formula  symmetry  system  functional  remark  result
Ru₂Ge  #189  -  HISS  -  near-Fermi-level density of states (DOS, window half-width ≈ 0.2 eV) 0.251 states/eV per atom
YPb₂  #63  (100) plane strained biaxially by +1.5%  PET-MAD-S 1.6 (machine-learned potential)  -  lowest Γ-point phonon frequency excluding acoustic modes (imaginary reported as negative) 27.72 cm-1
Ta₃W₅  #123  -  r²SCAN  -  near-Fermi-level density of states (DOS, window half-width ≈ 0.2 eV) 0.432 states/eV per atom
MgGeSbAsO8  Cm  -  GGA-PBEsol  doubtful  directional harmonic mean hole mass ⟨1/mh*⟩⁻¹ 1.552 mₑ
ZnHg₃S₄  #38  -  PET-MAD-S 1.6 (machine-learned potential)  -  mean atomic volume 24 Å^3/atom
Ti₂Si  #71  with the lattice vectors of Ti₂Ga  GGA-PBEsol  -  calculated band gap 0.0 eV
NaAg₄Cl₅  #139  -  GGA-PBEsol  -  bulk elastic modulus 49 GPa
YZr₅Al₄  #123  -  PET-OMat-S (machine-learned potential)  without LO-TO splitting  ω_max(Γ) 284 cm-1